Formula & Symmetry & Functional & net magnetic moment μ [μ_B/atom] \\
\hline
Rh3CdB & Pm-3m, no. 221 & DFT (PBE) & 0.00 \\